First-principles data

When CsK2Sc(PO4)2 in P-3m1 is calculated with r2SCAN shifted to the HSE06 gap, the refractive index at long wavelengths is 1.65, the electronic permittivity is 2.74, the refractive index at 589 nm is 1.67, the birefringence at long wavelengths is 0.011, the birefringence at 589 nm is 0.012 and the Abbe number is 61.

We ran r2SCAN shifted to the HSE06 gap on NaLiGa2Si4O12 in C2 and found that its refractive index at long wavelengths is 1.66, its electronic permittivity is 2.76, its refractive index at 589 nm is 1.68, its birefringence at long wavelengths is 0.008, its birefringence at 589 nm is 0.008 and its Abbe number is 75.

We ran r2SCAN+rVV10 shifted to the HSE06 gap on RbPt2Te3 in R-3m and found that its refractive index at long wavelengths is 3.39, its electronic permittivity is 11.5, its refractive index at 589 nm is 3.66, its birefringence at long wavelengths is 0.852, its birefringence at 589 nm is 1.174 and its onset of direct absorption at 1 per μm is 1.02 eV.

When Cs3PbHg2Cl9 in P-3m1 is calculated with r2SCAN+rVV10 shifted to the HSE06 gap, the refractive index at long wavelengths is 2.01, the electronic permittivity is 4.03, the refractive index at 589 nm is 2.17, the birefringence at long wavelengths is 0.016, the birefringence at 589 nm is 0.044 and the onset of direct absorption at 1 per μm is 2.75 eV.

We ran r2SCAN+rVV10 shifted to the HSE06 gap on RbPbYO3 in P21/m and found that its refractive index at long wavelengths is 2.04, its electronic permittivity is 4.14, its refractive index at 589 nm is 2.10, its birefringence at long wavelengths is 0.103, its birefringence at 589 nm is 0.114 and its Abbe number is 22.

When C10H17N3O5S in P21 is calculated with r2SCAN+rVV10 shifted to the HSE06 gap, the refractive index at long wavelengths is 1.85, the electronic permittivity is 3.43, the refractive index at 589 nm is 1.96, the birefringence at long wavelengths is 0.256, the birefringence at 589 nm is 0.369 and the Abbe number is 8.5.

When AgMnS2 in P-1 is calculated with r2SCAN shifted to the HSE06 gap, the refractive index at long wavelengths is 3.34, the electronic permittivity is 11.1, the refractive index at 589 nm is 3.41, the birefringence at long wavelengths is 0.581, the birefringence at 589 nm is 0.956 and the onset of direct absorption at 1 per μm is 1.49 eV.

When tungsten oxytetrafluoride in I4 is calculated with r2SCAN+rVV10 shifted to the HSE06 gap, the refractive index at long wavelengths is 1.74, the electronic permittivity is 3.01, the refractive index at 589 nm is 1.76, the birefringence at long wavelengths is 0.139, the birefringence at 589 nm is 0.150 and the Abbe number is 42.

When CH4N8O4 in Pc is calculated with r2SCAN+rVV10 shifted to the HSE06 gap, the refractive index at long wavelengths is 1.75, the electronic permittivity is 3.06, the refractive index at 589 nm is 1.79, the birefringence at long wavelengths is 0.162, the birefringence at 589 nm is 0.166 and the Abbe number is 23.

When LaPd2F8 in C2/m is calculated with r2SCAN shifted to the HSE06 gap, the refractive index at long wavelengths is 1.82, the electronic permittivity is 3.30, the refractive index at 589 nm is 1.94, the birefringence at long wavelengths is 0.167, the birefringence at 589 nm is 0.362 and the onset of direct absorption at 1 per μm is 2.48 eV.

We ran r2SCAN shifted to the HSE06 gap+SOC on Ba2Ca2Bi2Se in I4/mmm and found that its refractive index at long wavelengths is 3.28, its electronic permittivity is 10.7, its refractive index at 589 nm is 3.46, its birefringence at long wavelengths is 0.296, its birefringence at 589 nm is 0.577 and its onset of direct absorption at 1 per μm is 0.58 eV.

When PbPtF6 in R-3m is calculated with r2SCAN shifted to the HSE06 gap+SOC, the refractive index at long wavelengths is 1.82, the electronic permittivity is 3.31, the refractive index at 589 nm is 1.85, the birefringence at long wavelengths is 0.076, the birefringence at 589 nm is 0.080 and the Abbe number is 37.

We ran r2SCAN shifted to the HSE06 gap on SmTbS3 in Pnma and found that its refractive index at long wavelengths is 2.65, its electronic permittivity is 7.00, its refractive index at 589 nm is 2.87, its birefringence at long wavelengths is 0.034, its birefringence at 589 nm is 0.031 and its onset of direct absorption at 1 per μm is 2.04 eV.

When BaFeSi4O10 in P4/nmm is calculated with r2SCAN+U shifted to the HSE06 gap, the refractive index at long wavelengths is 1.62, the electronic permittivity is 2.62, the refractive index at 589 nm is 1.63, the birefringence at long wavelengths is 0.015, the birefringence at 589 nm is 0.017 and the Abbe number is 54. In the lab, BaFeSi4O10 (gillespite, P4/ncc) shows a refractive index of 1.62 (at 589 nm, in the basal plane, synthetic) and a size of the birefringence of 0.002 (single crystal, at 589 nm).

When LiPbNpO5 in C2/c is calculated with r2SCAN shifted to the HSE06 gap, the refractive index at long wavelengths is 2.14, the electronic permittivity is 4.56, the refractive index at 589 nm is 2.22, the birefringence at long wavelengths is 0.169, the birefringence at 589 nm is 0.166 and the Abbe number is 16.

When iron(II) niobate in P42/mnm is calculated with r2SCAN+U shifted to the HSE06 gap, the refractive index at long wavelengths is 2.43, the electronic permittivity is 5.92, the refractive index at 589 nm is 2.64, the birefringence at long wavelengths is 0.090, the birefringence at 589 nm is 0.186 and the onset of direct absorption at 1 per μm is 2.31 eV.